Crystal; Space group; Case; Functional; Remark; Result
platinum bismuth telluride Pt2BiTe3; P-3m1; neutral Te on the Bi site, pure-element reservoirs, 36-atom supercell; HSE; doubtful: it includes the strain energy of another functional's geometry; formation energy E_f -0.40 eV
RuRhCoAl; P3m1; neutral N interstitial, 36-atom cell; GGA-PBEsol; -; maximum change in position of a host atom 0.162 angstrom
Al2BAs3; Imm2; neutral B interstitial, pure-element reservoirs, 30-atom supercell; GGA-PBEsol; -; formation energy E_f 2.16 eV
intermetallic Ca8RhAg2; C2/m; (110)-oriented surface, slab thickness = 10.0 Å; SOGGA; doubtful: it includes the strain energy of another functional's geometry; surface energy σ 0.56 J/m^2
hafnium titanium indium carbide Hf2Ti4In2C; I4/mmm; neutral Hf interstitial, 36 atoms/cell; r2SCAN+SOC; -; N(E) within ~0.4 eV of E_F 0.837 states/eV per atom
fluorite-type UN2; -; -; HSE; -; calculated energy band gap 1.48 eV
Na2CN2; C2/m; (100) surface, 11.8 Å film; PET-MAD-S 1.6 (machine-learned potential); -; surface energy σ 0.67 J/m^2
GaAlAu2Ge2Se8; C2; -; HSE; -; V/N 25.1 Å^3/atom